Formula & Symmetry & Case & Theory & Remark & Result \\
\hline
amorphous InGaZnO4 surface carrying 6.9 × 10¹⁴ OH/cm² & - & band of the antisymmetric Zn-O stretch of O bonded to two Zn and Zr (one mode per cell) at the reacting site before the step O-ZrCl3* + H2O → O-ZrCl2(OH)* + HCl (earlier: ZrCl4 binds at O-H and loses Cl as HCl), supercell cross-section 1.2 nm² & DFT-PBEsol & such values missed their lab check in r2SCAN+rVV10; one small patch, and a learned potential made the glass; other bonds also changed, which the equation doesn't show; less sure, as it couples to atoms that were held & harmonic wavenumber 447 cm-1 \\
V_O defect in the interface region of a-La2O3 on a-SiO2 & - & at a depth of 3.1 Å in amorphous La2O3 from interface 1, 4-fold coordinated by La & DFT-r2SCAN & one site in one model; the glass itself may hold the carrier; a lower structure may be missing; the same calculation in HSE06 missed its lab check & transition level above valence band of amorphous La2O3 (+2/+1) 3.06 eV \\
NH2/NH-terminated β-Si3N4(0001) (6.0 and 6.0 nm⁻², respectively) & - & reaction N-Ta(NH2)(NMe2)3* + NH3 → N-Ta(NH2)2(NMe2)2* + HNMe2 (co-reactant's ligand exchange; following N-H* + Ta(NMe2)5 → N-Ta(NMe2)4* + HNMe2 and then N-Ta(NMe2)4* + NH3 → N-Ta(NH2)(NMe2)3* + HNMe2; the grafted Ta is bonded to one NH of the surface), slab area 1.50 nm² per cell & HSE06-D3(BJ)//r2SCAN+rVV10 & - & calculated gap of the thin slab with its surface states (before the step) 4.11 eV; highest occupied level of the slab (before the step, relative to vacuum) -4.93 eV; lowest unoccupied level of the slab (before the step, relative to vacuum) -0.82 eV; calculated gap of the thin slab with its surface states (at the transition state) 4.20 eV; calculated gap of the thin slab with its surface states (after the step, with any gaseous product gone) 4.16 eV; highest occupied level of the slab (after the step, with any gaseous product gone, relative to vacuum) -5.07 eV \\
amorphous In-Ga-Zn oxide (In:Ga:Zn = 1:1:2) & - & Zn atom (bonded to 5 O; 3.05 Å from the defect) at interstitial H (charge -1; as a hydroxyl; nearest metals Zn at 2.4 Å, In at 2.6 Å, In at 2.7 Å, Ga at 2.9 Å and Zn at 2.9 Å) & DFT-r2SCAN & not checked against measurements; a learned potential made the glass; it may ionize in a larger cell; metals trap two of the electrons, and in HSE06 such forms are almost never as stable as charge +1; includes a lasting rearrangement of the glass; without the cell's charged background, about 0.2 eV higher per unit of positive charge; with the core hole its sign may differ & initial-state Zn 1s binding-energy shift (relative to its element's mean in the defect-free film) 0.27 eV; initial-state Zn 1s binding-energy shift (relative to the same atom without the defect) 0.13 eV \\
gas-phase ligand-exchange reaction Ti(CH3)3Cl + Al(CH3)3 → Ti(CH3)4 + Al(CH3)2Cl & - & - & ωB97X-D3(BJ) & - & Ti-C distance (new bond in the first product) 2.06 Å; Ti-C Mayer bond order (new bond in the first product) 1.09; Hirshfeld charge on the Ti in the first product 0.56 e; Al-Cl distance (new bond in the second product) 2.11 Å; Al-Cl Mayer bond order (new bond in the second product) 1.14; Hirshfeld charge on the Al in the second product 0.58 e \\
Al-doped cubic ZnS (F-43m) with 3.12% of the Zn sites substituted (8.0×10²⁰ cm⁻³) & - & periodically repeated neutral dopants, lattice constants fixed at the undoped r2SCAN values, no SOC & LAK on r2SCAN geometries & not checked against measurements & band velocity relative to the undoped band's (corrected for the array's band folding, at the Fermi surface) 0.98; spectral weight kept by the unfolded band (at the Fermi surface) 98 %; share of the band on Al (at the Fermi surface) 2.8 %; share of the band on the replaced atom before doping (at the Fermi surface) 1.4 % \\
monoclinic ZrO2 & P21/c & Ta on Zr's site next to interstitial O, charge 0, spin 1/2, about C1 symmetry, nucleus: Zr with 8 O at 2.08 to 2.36 Å, 2.11 Å from the atom with the most spin & DD-PBE0 on HSE06 geometries & this charge is never the stable one; the isotropic part is numerically unsure by about 3 MHz; the isotropic part lacks core polarization & isotropic ⁹¹Zr hyperfine coupling a 14.9 MHz \\
a-Al2O3/a-InGaZnO4 stack & - & O vacancy with added S (charge +2; 1.6 Å into the amorphous InGaZnO4 from the interface; nearest its centre are S at 0.0 Å, O at 1.7 Å and Ga at 2.3 Å) in a stack & PBEsol on HSE06 geometries & atoms' shifts narrowly missed their lab check; one small model of the interface & initial-state O 1s binding-energy shift caused by the defect (one atom 3.2 Å from the defect's centre, the higher in value of 2 sorts there) 0.57 eV; initial-state O 1s binding-energy shift caused by the defect (one atom 3.3 Å from the defect's centre) 0.72 eV; initial-state Ga 2p binding-energy shift caused by the defect (one atom 3.4 Å from the defect's centre) 0.45 eV; initial-state Zn 2p binding-energy shift caused by the defect (one atom 3.5 Å from the defect's centre) 0.43 eV \\
cubic BN & - & hydrogen–hydrogen defect pair (H(i)–H(i)), charge 0, C3v symmetry, local vibrational mode: the highest of 3, mainly a stretch of N-H & RPBE at r2SCAN's lattice & - & harmonic wavenumber 3761 cm-1 \\
pristine Si0.5Ge0.5(100) with buckled dimers in a p(2×2) arrangement & - & Cl atom (bonded to Si of the surface) of reacted Si2Cl6 (split into Cl5Si2 (on Ge) and Cl (on Si)), 0.82 nm⁻² coverage & r2SCAN ΔSCF on r2SCAN+rVV10 geometries & its lab check passed, but had no case like this; one random arrangement of the alloy; other products may be lower & core-level Cl 2p3/2 binding energy (from the vacuum level of the adsorbate-free surface, calibrated to one measured line) 203.92 eV \\
Hf0.5Zr0.5O2:Sc (Pca2₁, 12.5% cation-site substitution, 3.12% of O sites vacant for charge balance) & - & in-plane cell vectors of the polar phase's (111) plane scaled by +2% biaxial strain, own orientation of lowest energy, one special quasi-random Hf14Zr14Sc4O62 cell & DFT-r2SCAN & not checked against measurements; the best-oriented polar phase is strongly distorted & calculated band gap (counting any defect levels) 4.12 eV \\
TiSi2 & Fddd & Bi migration by the vacancy mechanism, on Si's site, paired with a vacancy of Si, axes a < b < c & optB86b-vdW on r2SCAN geometries & not checked against measurements; activation energies built on it missed their lab check & migration barrier (within the (001) plane) 1.16 eV; upper bound on the migration barrier (in all three dimensions) 1.17 eV; top of the highest hop in which the guest moves (above the lowest guest-vacancy pair) 0.75 eV \\
gallium zinc oxide (amorphous, 5 Ga per 1 Zn) & - & Ga atom (neighbours O at 1.83, 1.94, 1.98 and 2.20 Å; H at 1.55 Å; nearest metal Ga at 3.00 Å; 1.55 Å from the defect) at interstitial H (charge -1; as H on metal; nearest metals Ga at 1.5 Å, Ga at 2.4 Å, Ga at 2.6 Å, Ga at 3.0 Å and Ga at 3.1 Å) & LAK on r2SCAN geometries & such values missed their lab check; a learned potential made the glass; usually not the lowest form at this charge & quadrupole coupling C_Q of ⁷¹Ga -23.5 MHz; field-gradient asymmetry η 0.78 \\
GaN (gallium nitride) & - & zinc–vacancy defect pair (Zn(Ga)–V(N)), net magnetization 0 μB (q = +2), 1 μB (q = +1) & DFT-r2SCAN & one charge is never the lowest (negative U) & mass-weighted displacement ΔQ between the charge states (+2/+1) 3.94 amu^½ Å; largest displacement of an atom between the charge states (+2/+1) 0.26 Å \\
SiO2(101) surface (α-cristobalite) bearing 4.9 OH/nm² as single silanols & - & reaction O-Sb(NMe2)2* + H → O-Sb(NMe2)(NMeCH2)* + H2 (hydrogen abstraction by a radical; following O-H* + Sb(NMe2)3 → O-Sb(NMe2)2* + HNMe2; the grafted Sb is bonded to one O of the surface), periodic surface cell, 1.63 nm² & transition-state theory on HSE06-D3(BJ)//r2SCAN+rVV10 & not checked against measurements & log10 of the rate of crossing the barrier in s⁻¹ (from the gas at 1 Torr, per free site, 100 °C) 4.9; log10 of the rate of crossing the barrier in s⁻¹ (from the gas at 1 Torr, per free site, 200 °C) 4.9; log10 of the rate of crossing the barrier in s⁻¹ (from the gas at 1 Torr, per free site, 300 °C) 5.0; log10 of the rate of crossing the barrier in s⁻¹ (from the gas at 1 Torr, per free site, 400 °C) 5.0 \\
ordered Ga0.5Al0.5Sb & P-4m2, #115 & phosphorus on the aluminum site, ordered alloy, elemental reference states for all atomic chemical potentials & rev-vdW-DF2 with HSE06 band edges & not checked against measurements & formation energy with Fermi level in mid gap 1.91 eV; most stable charge with Fermi level in mid gap 1 e \\
an O vacancy with added 2 H near the interface of amorphous Al2O3 on monolayer WSe2 & - & 1.7 Å into the amorphous Al2O3 from interface 1 & r2SCAN+rVV10 & one site in one model; not checked against measurements & binding energy (positive if bound) relative to 2 free H atoms (charge 0 before and after) 5.20 eV; binding energy (positive if bound) relative to 2 free H atoms (Fermi level at mid-gap of monolayer WSe2) 5.20 eV; binding energy (positive if bound) relative to 2 free H atoms (Fermi level at the CBM of monolayer WSe2) 5.20 eV \\
Co & P6_3/mmc, #194 & interstitial sulfur, ferromagnetic phase, S at its ground-state site, 7 Co in its first shell & RPBE & - & Bader charge of S -0.70 e; Bader volume of S 11.8 Å³; magnetic moment of S 0.01 μB; change in total magnetic moment from the perfect crystal -2.9 μB \\
adsorbate-free Al(111) surface & - & ordered monolayer of the thiol C11H22S (R-SH → RS* + ½ H2, R = undec-10-enyl), Γ = 4.15 molecules nm⁻², 2/cell & rev-vdW-DF2 & - & number of gauche bonds in the tails 0 per cell; mean number of bonds to the surface 2 per molecule; mean bond length from the molecule's S to the surface's Al 2.46 Å \\
amorphous phase of In-Ga-Zn-O with 2:3:1 cation stoichiometry & - & Ga atom (bonded to 5 O; 2.61 Å from the defect) at an O vacancy (charge +2; the missing O was bonded to 1 In, 1 Ga and 1 Zn; nearest metals Zn at 2.3 Å, In at 2.4 Å, Ga at 2.6 Å, In at 3.0 Å and In at 3.2 Å) & HSE06 on r2SCAN geometries & such values missed their lab check; a learned potential made the glass; includes a lasting rearrangement of the glass & quadrupole coupling C_Q of ⁷¹Ga -16.3 MHz \\
SiH adsorbed on Rh(100) & - & - & rev-vdW-DF2 & - & shortest bond from adsorbate Si to surface Rh 2.39 Å; Si-H bond length within the adsorbate 1.50 Å \\
indium zinc oxide (amorphous, 1 In per 3 Zn) & - & O atom (neighbours Zn at 1.93 Å (which has 4 O), Zn at 2.01 Å (5 O), In at 2.11 Å (6 O), Zn at 2.23 Å (4 O); 3.99 Å from the defect) at interstitial H (charge -1; as H on metal; nearest metals Zn at 1.5 Å, Zn at 1.8 Å, Zn at 2.1 Å, Zn at 2.7 Å and Zn at 3.1 Å) & DFT-r2SCAN & not checked against measurements; a learned potential made the glass; usually not the lowest form at this charge; without the cell's charged background, about 0.2 eV higher per unit of positive charge; with the core hole its sign may differ & initial-state O 1s binding-energy shift (relative to its element's mean in the defect-free film) -0.21 eV; initial-state O 1s binding-energy shift (relative to the same atom without the defect) -0.71 eV \\
indium zinc oxide (amorphous, 5 In per 1 Zn) & - & In atom (bonded to 5 O; 2.51 Å from the defect) at interstitial H (charge -1; as a hydroxyl; nearest metals In at 2.5 Å, In at 2.6 Å, In at 2.6 Å, In at 2.8 Å and In at 2.9 Å) & DFT-r2SCAN & not checked against measurements; a learned potential made the glass; it may ionize in a larger cell; metals trap two of the electrons, and in HSE06 such forms are almost never as stable as charge +1; without the cell's charged background, about 0.2 eV higher per unit of positive charge; with the core hole its sign may differ & initial-state In 1s binding-energy shift (relative to its element's mean in the defect-free film) 0.18 eV; initial-state In 1s binding-energy shift (relative to the same atom without the defect) -0.18 eV \\
Si3N4 on (001)-oriented Si & - & N atom (bonded to 2 Si at 1.62 to 1.68 Å with an angle of 132°; 4.0 Å from the defect's centre; 0.4 Å into the amorphous Si3N4 from the interface) at a Si vacancy (charge 0; 2.5 Å into the Si from the interface) in a stack & HSE06 ΔSCF & atoms' shifts narrowly missed their lab check; one small model of the interface; atoms move off their sites & core-level N 1s binding-energy shift (relative to the same atom without the defect) 0.66 eV \\
shorted Hf0.5Zr0.5O2-based FeCAP (Pca21 phase, (001) orientation) with CoSi2(001) electrodes terminated by silicon & - & 8 cation planes thick, ordered alloy, fluorite-type CoSi2 strained to fit the film, abrupt single-domain model, polarization counted from cubic fluorite, with 1/2 O removed for each outermost cation at its top interface, at the top electrode & PBEsol on r2SCAN+rVV10 geometries & the same calculation in r2SCAN+rVV10 missed its lab check; the electrode is strained by up to 5.1%; includes any change in the interface's bonding & change in the electron barrier on polarization switching (pointing away from the electrode minus toward it) 0.38 eV \\
cubic O3Y2 & Ia-3, #206 & fluorine–zirconium defect pair (F(O)–Zr(Y)), charge -2, on the Y site with 6 O at 2.25 to 2.33 Å, atom: Zr with 5 O at 2.09 to 2.86 Å, part of the defect & DFT-r2SCAN & the ground state's spin is unsure & Bader charge of Zr (ground state) 1.43 e \\
Pt & Fm-3m, #225 & S_i at the 1/2⟨110⟩ 60° dislocation, b = 1/2⟨110⟩, line direction ⟨110⟩, slip plane (111), defect spacing of 8.3 Å along the line & r2SCAN on PBEsol geometries & this method missed its lab check in other metals & binding energy to the dislocation (positive if they attract) 3.44 eV \\
amorphous SiO2 with an orthorhombic Hf0.5Zr0.5O2(100) overlayer & - & Hf atom (bonded to 1 H at 2.02 Å and 7 O at 2.07 to 2.29 Å; bonded to the added H; 3.7 Å into the orthorhombic Hf0.5Zr0.5O2 from the interface) at interstitial H (charge -1; 4.2 Å into the orthorhombic Hf0.5Zr0.5O2 from the interface) in a stack & HSE06 ΔSCF & atoms' shifts narrowly missed their lab check; one small model of the interface; the alloy is an ordered stand-in; the frozen core made Hf's shifts 21% too large in test molecules & core-level Hf 4f binding-energy shift (relative to the mean line inside the orthorhombic Hf0.5Zr0.5O2 without the defect) -0.34 eV \\
a free-standing (10-11) film of 6 cation layers cut from hexagonal (P-3m1) La2O3 & - & indexed on a 3.9 × 3.9 × 6.1 Å cell, 2×1 cell, with 5 H2O taken up on each face per 55 Å² cell & r2SCAN on r2SCAN+rVV10 geometries & not checked against measurements & energy relative to the bulk hexagonal (P-3m1) phase and free H2O at 0 K -263.3 meV per cation \\
amorphous phase of In-Ga-Zn-O with 4:1:1 cation stoichiometry & - & Zn atom (bonded to 4 O; 3.86 Å from the defect) at an O vacancy holding two H (charge 0; as two H on metals; the missing O was bonded to 3 In and 1 Zn; nearest metals In at 2.2 Å, Zn at 2.2 Å, In at 2.3 Å, In at 2.5 Å and Ga at 3.2 Å) & DFT-r2SCAN & such values missed their lab check; a learned potential made the glass & quadrupole coupling C_Q of ⁶⁷Zn -26.8 MHz; field-gradient asymmetry η 0.63 \\
indium gallium oxide (amorphous, 1 In per 1 Ga) & - & O atom (bonded to 2 In and 1 Ga; 3.99 Å from the defect) at interstitial H (charge +1; as a hydroxyl; nearest metals Ga at 2.4 Å, In at 2.6 Å, In at 2.6 Å, In at 2.7 Å and In at 2.9 Å) & HSE06 on r2SCAN geometries & such values missed their lab check; a learned potential made the glass & quadrupole coupling C_Q of ¹⁷O 5.69 MHz \\
2-atom Cu cluster on Si(100)-(2×1):Cl with one Cl on each dimer atom & - & most stable structure located, not reacted with the substrate & rev-vdW-DF2 & the same calculation in r2SCAN+rVV10 missed its lab check; an atom lies within the surface; includes the cost of raising sunken adatoms to the surface; rests on an intact structure that is metastable against reacting with the surface & binding energy per atom against isolated adatoms (positive if bound) 0.32 eV; energy to detach one atom as an isolated adatom 0.63 eV \\